{"formula": "V2WO7", "sg": "P2_1/c", "xc": "r2SCAN+U+rVV10", "ρ [g/cc]": 6.25, "E_compound − E_competing phases [meV per atom]": 40, "measured": "V2WO7 (monoclinic, C2): density 5.41 g/cm³ (directly measured, not X-ray)"}
{"formula": "Cr3Ga", "sg": "Pm-3n", "xc": "DFT (PBEsol)", "ρ [g/cc]": 8.04, "E_compound − E_competing phases [meV per atom]": -28, "electronic DOS g(EF) [per eV per atom]": 0.67}
{"formula": "SrMo2O4", "sg": "P-1", "xc": "r2SCAN meta-GGA", "ρ [g/cc]": 6.31, "E_compound − E_competing phases [meV per atom]": 51, "cohesive energy of the solid [eV per atom]": 5.81}
{"formula": "ArSe2", "sg": "P2_1", "xc": "r2SCAN+rVV10", "ρ [g/cc]": 3.51, "E_compound − E_competing phases [meV per atom]": 17, "cohesive energy of the solid [eV per atom]": 1.82}